* NbHfCSi (R3m): optB88-vdW density of electronic states g(E) within roughly 0.2 eV on either side of the Fermi level 0.734 states/eV per atom, average v_F 3.248 10⁵ m/s
* ZnSbAsO (P4/nmm), at 6 GPa: r2SCAN density of electronic states g(E) within roughly 0.2 eV on either side of the Fermi level 0.082 states/eV per atom
* CoTiVSi2 (I-4m2): PBE density of electronic states g(E) within roughly 0.2 eV on either side of the Fermi level 1.082 states/eV per atom, spin polarization near the Fermi level 32.12 %, largest atomic spin magnetic moment 1.239 Bohr magnetons
* NiPdPtFe (P2/m), uniaxially strained by +1.5% along [100]: LDA density of electronic states g(E) within roughly 0.2 eV on either side of the Fermi level 1.136 states/eV per atom, average v_F 2.892 10⁵ m/s, spin polarization near the Fermi level -58.49 %, largest atomic spin magnetic moment 2.900 Bohr magnetons
* ilmenite (FeTiO3), -1.2% biaxial strain parallel to (0001): LDA density of electronic states g(E) within roughly 0.2 eV on either side of the Fermi level 0.363 states/eV per atom, spin polarization near the Fermi level -100 %, largest atomic spin magnetic moment 3.632 Bohr magnetons, E_strain 3.488 meV per atom, mean in-plane stress σ_∥ (positive = tensile) -4.785 GPa [experiment: unstrained FeTiO3 (ilmenite, R-3): ordered moment = 4 μB (for Fe)]
* MnAg2GeSe4 (I-42m): PBE (remark: not the ground state; doubtful) density of electronic states g(E) within roughly 0.2 eV on either side of the Fermi level 0.019 states/eV per atom
* PdNi (Pm-3m): WC density of electronic states g(E) within roughly 0.2 eV on either side of the Fermi level 1.528 states/eV per atom, average v_F 2.689 10⁵ m/s, spin polarization near the Fermi level -58.39 %, largest atomic spin magnetic moment 0.800 Bohr magnetons
* antifluorite SnMg2, +1.5% shear deformation between [001] and [110]: PBE+SOC density of electronic states g(E) within roughly 0.2 eV on either side of the Fermi level 0.097 states/eV per atom
* ordered Hf0.25Ti0.75Si (Pm), +2% biaxial strain parallel to (001): rSCAN density of electronic states g(E) within roughly 0.2 eV on either side of the Fermi level 0.280 states/eV per atom
* 2H-VS2, lattice fixed to that of TaS2: PBE+D3(BJ) density of electronic states g(E) within roughly 0.2 eV on either side of the Fermi level 0.508 states/eV per atom, spin polarization near the Fermi level -60.77 %, largest atomic spin magnetic moment 0.808 Bohr magnetons, ħω_p (directional average) 1.577 eV, intraband plasma energy for polarisation parallel to the basal plane 1.654 eV, intraband plasma energy for polarisation parallel to the c axis 1.408 eV
* GdRh3B (Pm-3m), +3% shear strain between [110] and [001]: LDA density of electronic states g(E) within roughly 0.2 eV on either side of the Fermi level 0.672 states/eV per atom, spin polarization near the Fermi level -0.36 %, largest atomic spin magnetic moment 7.083 Bohr magnetons
* TiHf2Se6 (R-3): LDA (remark: doubtful) density of electronic states g(E) within roughly 0.2 eV on either side of the Fermi level 0.166 states/eV per atom
* AgRbF3 (Pm-3m): PBEsol density of electronic states g(E) within roughly 0.2 eV on either side of the Fermi level 0.273 states/eV per atom
* Sn2Ni2Cu3Ag (R3m): WC density of electronic states g(E) within roughly 0.2 eV on either side of the Fermi level 0.401 states/eV per atom
* InAgAu2 (P-6m2): LDA density of electronic states g(E) within roughly 0.2 eV on either side of the Fermi level 0.260 states/eV per atom, average v_F 10.36 10⁵ m/s
* Al3Ni3WTi (R3m): PBE density of electronic states g(E) within roughly 0.2 eV on either side of the Fermi level 0.466 states/eV per atom